DFT results

Crystal & Symmetry & Case & Functional & Remark & Result \\
\hline
(110) InAsO4 surface & Pnma, orthorhombic & - & r2SCAN+rVV10 & - & semilocal ionisation potential IP = E_vac − EV 8.32 eV; semilocal EA 5.45 eV \\
Cs4Ni2Te5S & P1 & (-111) surface & r2SCAN+rVV10 & a learned potential puts a cut that couldn't be used 0.10 J/m² lower & semilocal ionisation potential IP = E_vac − EV 3.55 eV; semilocal EA 2.84 eV \\
(010) TaLuCa2O6 surface & Pc, monoclinic & against: GaAs & r2SCAN & - & semilocal ionisation potential IP = E_vac − EV 6.41 eV; semilocal EA 1.44 eV \\
(001) SbO5N surface & P21/c, monoclinic & - & r2SCAN+rVV10 & - & semilocal ionisation potential IP = E_vac − EV 8.86 eV; semilocal EA 6.08 eV \\
(101) HfAgF7 surface & P21, monoclinic & - & r2SCAN+rVV10 & a learned potential puts a cut that couldn't be used 0.09 J/m² lower & semilocal ionisation potential IP = E_vac − EV 9.62 eV; semilocal EA 8.41 eV \\
(001) CaHg2Cd2O5HCl surface & C2/m, monoclinic & - & r2SCAN+rVV10 & - & semilocal ionisation potential IP = E_vac − EV 8.54 eV; semilocal EA 7.46 eV \\
(301) Sn9PbO20 surface & P2/m, monoclinic & - & r2SCAN+rVV10 & - & semilocal ionisation potential IP = E_vac − EV 8.12 eV; semilocal EA 6.73 eV \\
NaLaTe2 & R-3m & (0001) surface & r2SCAN+rVV10 & about 1.2 eV more on a face of like energy & semilocal ionisation potential IP = E_vac − EV 3.89 eV; semilocal EA 2.13 eV \\
InAlTeO6 & P-31c & (10-12) surface & r2SCAN+rVV10 & about 1.0 eV less on a face of like energy & semilocal ionisation potential IP = E_vac − EV 8.37 eV; semilocal EA 5.50 eV \\
LiAgAl2Se4 & I-4 & (101) surface, against: water & r2SCAN+rVV10 & from the mean of two faces 0.5 eV apart; about 0.4 eV less on a face of like energy & semilocal ionisation potential IP = E_vac − EV 6.15 eV; semilocal EA 3.53 eV \\
RbLi2Bi2SbTe3Se3 & C2/m & (001) surface & r2SCAN+rVV10 & - & semilocal ionisation potential IP = E_vac − EV 2.00 eV; semilocal EA 0.79 eV \\
(01-12) HgGeF6 surface & R-3, rhombohedral & - & r2SCAN+rVV10 & - & semilocal ionisation potential IP = E_vac − EV 9.87 eV; semilocal EA 6.47 eV \\
(11-20) AlInSe3 surface & P61, hexagonal & against: water & r2SCAN+rVV10 & about 0.4 eV less on a face of like energy & semilocal ionisation potential IP = E_vac − EV 6.21 eV; semilocal EA 4.05 eV \\
(001) Zn2CdBeP8 surface & C2, monoclinic & - & r2SCAN+rVV10 & - & semilocal ionisation potential IP = E_vac − EV 4.56 eV; semilocal EA 3.22 eV \\
GaPHF & P-3m1 & (0001) surface & r2SCAN+rVV10 & about 4.8 eV more on a face of like energy & semilocal ionisation potential IP = E_vac − EV 4.70 eV; semilocal EA 2.43 eV \\
(01-11) Sr2SF2 surface & P-3m1, trigonal & - & r2SCAN+rVV10 & - & semilocal ionisation potential IP = E_vac − EV 5.01 eV; semilocal EA 1.21 eV \\
BaBAsO5 & P3121 & (10-10) surface & r2SCAN & - & semilocal ionisation potential IP = E_vac − EV 7.29 eV; semilocal EA 2.71 eV \\
(01-12) Al2S3 surface & R-3c, rhombohedral & - & r2SCAN & - & semilocal ionisation potential IP = E_vac − EV 6.47 eV; semilocal EA 3.59 eV \\
(100) Ga4O5F2 surface & C2/m, monoclinic & - & r2SCAN+rVV10 & - & semilocal ionisation potential IP = E_vac − EV 7.97 eV; semilocal EA 4.78 eV \\
(100) TaAgF8 surface & Cmcm, orthorhombic & - & r2SCAN+rVV10 & about 0.7 eV less on a face of like energy & semilocal ionisation potential IP = E_vac − EV 9.86 eV; semilocal EA 8.76 eV \\
(01-12) InCuF6 surface & R-3, rhombohedral & - & r2SCAN+rVV10 & - & semilocal ionisation potential IP = E_vac − EV 10.56 eV; semilocal EA 8.44 eV \\
(001) Ni2Mg5CaO8 surface & I4/mmm, tetragonal & atoms: as cut, against: Si & r2SCAN+U+rVV10 & from the mean of two faces 0.6 eV apart & semilocal ionisation potential IP = E_vac − EV 4.95 eV; semilocal EA 1.34 eV; semilocal electron injection barrier Φe from Si 3.23 eV; hole barrier height from Si (semilocal DFT) -0.35 eV; minimum band offset relative to Si (semilocal DFT) -0.35 eV \\
(001) MgSnO4H2 surface & P21/c, monoclinic & against: CdTe & r2SCAN+rVV10 & - & semilocal ionisation potential IP = E_vac − EV 6.90 eV; semilocal EA 3.26 eV \\
(100) MgLi2B4C4 surface & P2/c, monoclinic & atoms: as cut & r2SCAN+rVV10 & - & semilocal ionisation potential IP = E_vac − EV 2.88 eV; semilocal EA 1.60 eV \\
(001) Ti4GaGe2SbO16 surface & Pmma, orthorhombic & - & r2SCAN+rVV10 & - & semilocal ionisation potential IP = E_vac − EV 7.95 eV; semilocal EA 6.16 eV \\
(001) Ra3Ba4O12 surface & I4/mmm, tetragonal & - & r2SCAN & - & semilocal ionisation potential IP = E_vac − EV 1.25 eV; semilocal EA -0.51 eV \\
(001) ReTaO6 surface & P4/n, tetragonal & - & r2SCAN+rVV10 & - & semilocal ionisation potential IP = E_vac − EV 7.77 eV; semilocal EA 6.49 eV \\
(001) PbBi6O20P4 surface & P-1, triclinic & against: InP & r2SCAN & about 0.9 eV less on a face of like energy & semilocal ionisation potential IP = E_vac − EV 6.75 eV; semilocal EA 2.76 eV \\
(110) BiPtBaK surface & Ama2, orthorhombic & - & r2SCAN+rVV10 & a learned potential puts a cut that couldn't be used 0.22 J/m² lower; the crystal distorts in a learned potential & semilocal ionisation potential IP = E_vac − EV 2.68 eV; semilocal EA 2.24 eV \\
Si2Se3S & I212121 & (101) surface & r2SCAN+rVV10 & about 0.4 eV less on a face of like energy & semilocal ionisation potential IP = E_vac − EV 6.45 eV; semilocal EA 4.73 eV \\
(01-12) ZnPbLi6F12 surface & R-3, rhombohedral & - & r2SCAN+rVV10 & - & semilocal ionisation potential IP = E_vac − EV 7.88 eV; semilocal EA 5.15 eV \\
(100) ScMgCsSe2S surface & P2/m, monoclinic & atoms: as cut & r2SCAN+rVV10 & - & semilocal ionisation potential IP = E_vac − EV 4.58 eV; semilocal EA 3.19 eV \\